GGA-PBEsol run on (100) tetragonal BaMg2Pb2 surface (space group P4/nmm), 4.9 Å thick finished: surface energy = 0.62 J/m2